Calculated properties

2H-phase MoSe$_2$ (P63/mmc) with 3.12% V-for-Mo substitution (dopant concentration 5.0×10²⁰ cm⁻³) (bulk layered host at its undoped r2SCAN+rVV10 lattice constants, regularly spaced neutral dopants, without spin-orbit effects) was studied in TASK on r²SCAN+rVV10 geometries (remark: not checked against measurements), where its number of free holes contributed by each dopant atom equals 1.
Within LC-ωPBE-D3(BJ)/SMD//B3LYP-D4, acid-promoted hydrolysis of the Si–C linkage in Si(OH)$_3$–C(SiH$_3$)$_3$ (model compound for SiC or SiCO) with aqueous H$_3$O⁺ (3 extra explicit H2O, [etchant] = 1 M, associative pathway) (remark: this method missed its lab check; a structure keeps a stray imaginary mode; probably too high, as the hydronium must stay beside the bond) is found to have a G(adduct intermediate) − G(separated reactants) at 25 °C of 91.5 kJ/mol.
A C atom (in C2H5Zn; bonded to 2 H, C and Zn) of reacted ZnEt2 (split into C2H5Zn (on Mo) and C2H5 (on Mo)) on Mo(110) surface with a 1/2 ML (2×1) oxygen overlayer in threefold sites (at a coverage of 0.89/nm²) was studied in r²SCAN+rVV10 (remark: other products may be lower), where its carbon–hydrogen bond length equals 1.09 Å, its bond distance R(C–C) equals 1.53 Å, its carbon–zinc bond length equals 1.95 Å and its Δz above the uppermost heavy atom of the adsorbate-free surface equals 3.0 Å.
Within DFT-HSE06, C substituting for O in a stack of monoclinic HfO$_2$(010) sandwiched between Mo(110) electrodes with 5.6 extra O atoms/nm² (interface #1, 10.0 Å from the electrode's outermost atomic layer, in the monoclinic phase of HfO$_2$, CN = 3 (Hf), 9.4×10¹³/cm²) (remark: one site in one model; includes a wider rearrangement of the stack; a lone defect's would differ; not checked against measurements) is found to have a defect formation energy with E$_F$ fixed at the electrode's Fermi level and graphite and O$_2$ molecules as reservoirs of 8.31 eV.
the gas-phase reaction GeMe3(nBu) → GeHMe3 + C4H8 (C4H8: 1-butene) was studied in transition-state theory on ωB97M(2)//PBE0-D3(BJ) (remark: not checked against measurements), where its log10 k$_{uni}$ (s⁻¹) in the high-pressure limit at 200 °C equals -29.1, its log10 k$_{uni}$ (s⁻¹) in the high-pressure limit at 300 °C equals -21.6 and its log10 k$_{uni}$ (s⁻¹) in the high-pressure limit at 400 °C equals -16.4.
ZrO$_2$ in the polar orthorhombic Pca2_1 structure with Al replacing 6.25% of the cations and O vacancies on 1.56% (compensating) and 1.56% (uncompensated) of the O sites (σ = 0, Zr$_{30}$Al$_2$O$_{62}$ SQS (one configuration), homogeneous P reversal through Pbcm, O anions traversing the metal planes) was studied in DFT-r2SCAN (remark: not checked against measurements), where its activation barrier for ferroelectric switching equals 139.6 meV per formula unit, its energy offset of the reversed-polarization state from the starting state, without dopant migration equals 32.9 meV per formula unit and its spontaneous polarization P$_s$ (half the switched charge along c) equals 73.6 μC cm⁻².
Within rev-vdW-DF2, the band of the O-H stretch of OH bonded to Si (3 modes per cell) at the reacting site before the step O-H* + Hf(OMe)4 → O-Hf(OMe)3* + MeOH on α-cristobalite SiO$_2$(101) slab bearing 4.9 single silanols (≡Si-OH) per square nanometer of surface (1.6 nm² surface cell) is found to have a d$_{avg}$ of the bonds involved in the stretching mode of 0.976 Å.
Within optB88-vdW//rev-vdW-DF2, AlHCl(a) → AlH(a) + Cl(a) on the Ir(111) facet (remark: this method puts whole depositions too far uphill; a bond is so stretched that an adsorbate may be little more than its pieces) is found to have a ΔE$_{rxn}$ (species adsorbed separately) of 1.13 eV.
the gas-phase ion-pair formation e⁻ + CuCp(py) → CuCp⁻ + pyridine⁺ + e⁻ (py: pyridine) was studied in r²SCAN-D4//ωB97X-D3(BJ) (remark: not checked against measurements; a structure keeps a stray imaginary mode), where its thermochemical reaction threshold ΔE(0 K) equals 9.72 eV.
the aqueous cleavage of the Si-N bond of Si(NHSiH3)2F-NHSiH3 (a cluster model of silicon nitride) by HF with HCl (3 further explicit waters, etchant at 1 mol/L, its parts already together, associative path) was studied in r²SCAN-D4/SMD//B3LYP-D4 (remark: this method missed its lab check), where its Gibbs energy change ΔG for forming the prereaction complex from the separated reactants at 25 °C equals 19.8 kJ/mol, its Gibbs free energy change at 25 °C from the separated reactants to transition state 1 (Si-F bond-forming step) equals 27.8 kJ/mol, its Gibbs free energy of the first intermediate (adduct) relative to the separated reactants at 25 °C equals -16.7 kJ/mol, its relative Gibbs energy of TS2 (hydrogen transfer, 25 °C, separated reactants as zero) equals -16.3 kJ/mol, its ΔG of the second intermediate vs. separated reactants (adduct, 25 °C) equals -23.4 kJ/mol and its Gibbs energy ΔG of transition state 3 (silicon–oxygen bond formation) at 25 °C with respect to the reactants at infinite separation equals -8.1 kJ/mol.
Within transition-state theory on rev-vdW-DF2//r²SCAN+rVV10, the etch step (*N)2SiF2 + FNO(g) → (*N)SiF3 + *N(NO) (FNO breaking the Si-N back bond; once the site has reacted with 1 HF; the site also has a dative bond to *NH2) on β-Si3N4(0001) with 6.0 NH2 and 6.0 NH per nm² (1.50 nm² cell) (remark: r2SCAN+rVV10 missed its lab check on barriers; a lower path may exist) is found to have a log10 of the rate per empty site in s⁻¹ for gas-phase reactant at 1 Torr crossing the barrier at 25 °C of -4.3, a log10 of the rate per empty site in s⁻¹ for gas-phase reactant at 1 Torr crossing the barrier at 250 °C of -2.6, a log10 of the rate per empty site in s⁻¹ for gas-phase reactant at 1 Torr crossing the barrier at 600 °C of -1.4, a base-10 logarithm of the forward rate constant in s⁻¹ at 25 °C, with the adsorbed state as the initial state of 0.3, a base-10 logarithm of the forward rate constant in s⁻¹ at 250 °C, with the adsorbed state as the initial state of 4.6 and a base-10 logarithm of the forward rate constant in s⁻¹ at 600 °C, with the adsorbed state as the initial state of 6.9.
Within a collision-limit estimate on ωB97M-V//PBE0-D3(BJ), the gas-phase reaction Ti(SiH3)(NMe2)3 → Ti(NMe2)3 + SiH3 (remark: not checked against measurements) is found to have an upper-bound log10 k(p→∞) at 200 °C, with k in s⁻¹ of -7.4, an upper-bound log10 k(p→∞) at 300 °C, with k in s⁻¹ of -2.9 and an upper-bound log10 k(p→∞) at 400 °C, with k in s⁻¹ of 0.3.
A Si atom (bonded to 3 H and N) of intact adsorbed SiH3(NMe2) on bare Si(100) in the p(2×2) buckled-dimer reconstruction (at a coverage of 0.85/nm²) was studied in r²SCAN+rVV10 (remark: at best metastable, as a reacted form is lower), where its silicon–hydrogen bond length equals 1.48 Å, its silicon–nitrogen bond length equals 1.88 Å and its Δz above the uppermost heavy atom of the adsorbate-free surface equals 1.3 Å.
Within PBE0-D3(BJ)/SMD//B3LYP-D4 with 12 explicit outer waters, the aqueous equilibrium [Ru(H2O)6]²⁺ + SO4²⁻ ⇌ [Ru(SO4)(H2O)5] + H2O (ligand, in any protonation state: sulfate) (remark: the same calculation in ωB97M-V/SMD missed its lab check; the method's mean absolute error on like measurements is 2.2 log units; a structure keeps a stray imaginary mode) is found to have a log K for binding at 25 °C of 5.5.
A surface Ru atom (bonded to 9 Ru, and to C of the adsorbate; level with the adsorbate-free surface's top heavy atom) beside intact adsorbed HCHO on pristine Ru(0001) (at a coverage of 0.99/nm²) was studied in r²SCAN+rVV10, where its shortest Ru–Ru bond equals 2.61 Å, its longest Ru–Ru bond equals 2.75 Å and its d(Ru–C_ads) equals 2.12 Å.
Within r²SCAN+rVV10, the reaction Ru(tmm)(CO)3 → C7H5O3Ru* + H* (by C-H scission; Ru(tmm)(CO)3 = tricarbonyl(trimethylenemethane)ruthenium) on amorphous WO$_3$ surface bearing 4.1 OH groups per square nanometer, a model of the native oxide on W metal (surface cell area 1.46 nm²) (remark: not checked against measurements; one patch of a glass that a learned potential made) is found to have a ΔE$_{rxn}$ (separated reactants → adsorbed products) of 0.73 eV.
P42/nmc tetragonal HfO$_2$, Sc on 6.25% of cation sites, compensating O vacancies on 1.56% of O sites (on a (111) polar-phase template at +2% epitaxial strain, in its own energetically favored orientation, one Hf$_{30}$Sc$_2$O$_{63}$ quasirandom configuration) was studied in DFT (LDA) (remark: the same calculation in r2SCAN+rVV10 missed its lab check; the tetragonal cell is distorted, and is tetragonal only on average), where its average clamped static dielectric constant equals 33.4, its static κ normal to the film at fixed strain, fourfold axis about 55° off the film normal equals 27.5, its lowest eigenvalue of the clamped static dielectric tensor equals 20.3, its intermediate principal static dielectric constant (strain-clamped) equals 32.6 and its highest principal static k value at fixed strain equals 47.3.
the aqueous cleavage of the Y-O bond of Y(OH)F(H2O)-OY(OH)2(H2O) (a cluster model of Y2O3) by H3PO4 (3 further explicit waters, etchant at 1 mol/L, an alternative to the lowest path found, a path on which the metal first binds the new group) was studied in r²SCAN-D4/SMD//B3LYP-D4 (remark: this method missed its lab check; rough, as a constrained structure stands in for a saddle; the metal has fewer neighbors than in many solids, so may react far more easily than its film; the metal may hold too few waters; ωB97M-V's barriers on metals are below measured ones; forms with a further bridge, which can be much lower, were left out), where its ΔG‡ at 25 °C (maximum rise in G from the reactants or any prior minimum) equals 33.8 kJ/mol.
a free-standing Hf$_{0.5}$Zr$_{0.5}$O$_2$ slab (parent phase: polar orthorhombic Pca21, orientation: (100), cation layers: 6) (c as the polar axis, Hf layers alternating with Zr layers, each surface carrying 1 adsorbed HCl per 26 Å²) was studied in one-shot HSE06 on r²SCAN+rVV10 orbitals and geometries (remark: not checked against measurements), where its E$_{surf}$ (mean of both faces, relative to the crystal and free HCl at 0 K) equals 0.60 J/m^2, its energy above the monoclinic bulk (space group P21/c), with HCl referenced to the free molecule at 0 K equals 225.2 meV per cation, its bulk energy of the parent phase with respect to monoclinic P21/c bulk equals 66.1 meV per cation and its E$_{ads}$ per HCl on the clean slab (negative if exothermic) equals -1.356 eV.
Within CCSD(T)//ωB97X-D3(BJ), the gas-phase dissociative electron attachment e⁻ + SnHBr2 → SnBr2⁻ + H (remark: not checked against measurements) is found to have a thermochemical reaction threshold ΔE(0 K) of -0.66 eV.
The reaction SnH4(g) + H* → SnH3* + H2(g) (exchange with a surface group; the two bonds swap partners) at a surface Ge atom on H-covered Ge(110) (1.36 nm² cell) was studied in ωB97M-V//r²SCAN+rVV10 (remark: not checked against measurements; other bonds change too; the product isn't quite the equation's), where its net reaction energy including product desorption, from separated reactants to separated products equals 0.40 eV, its reaction energy ΔE, separated reactants → adsorbed products (before desorption) equals 0.34 eV and its product desorption energy equals 0.06 eV.
Within DD-RSH-CAM, Rh on C's site in 3C-SiC (space group F-43m) is found to have a nearest-neighbour distance d$_{NN}$ of Rh (neighbour: Si), charge +1 of 2.17 Å, a Δr(Rh) from the lattice site, q = +1 of 0.00 Å, a nearest-neighbour distance d$_{NN}$ of Rh (neighbour: Si), charge 0 of 2.20 Å and a Δr(Rh) from the lattice site, q = 0 of 0.42 Å.
Within r²SCAN-D4//ωB97X-D3(BJ), the gas-phase reaction Hf(MeCp)2(CH3)2 + cyclo[NHSiH2NHSiH2] → Hf(cyclo[NSiH2NHSiH2])(MeCp)2(CH3) + CH4 (second reactant: a molecular model of a silazane ring of two Si; surface modeled: silicon nitride) (remark: not checked against measurements; a structure keeps a stray imaginary mode) is found to have a 298 K activation enthalpy for the singlet channel measured from the separated-reactant asymptote of 40.4 kJ/mol.
A Zr atom (in C9H17N2Zr; bonded to 2 N and 5 C, and to 2 O of the surface) of the adsorbed product of the step O-H* + ZrCp(NMe2)3 → O-Zr(C5H5)(NMe2)2* + HNMe2 on hydroxylated hexagonal La$_2$O$_3$(0001) surface at a coverage of 10.0 OH nm⁻² (at a coverage of 0.83/nm²) was studied in r²SCAN on r²SCAN+rVV10 geometries (remark: one of several forms of this termination; the surface is metastable, as it has a lower form; the product may have lower forms; a little less sure, as it converged slowly), where its final-state Bader charge of Zr, including the core-hole charge equals 2.34 e and its Bader electrons gained by the adsorbate upon core-hole creation (overestimates the charge transfer) equals 0.37.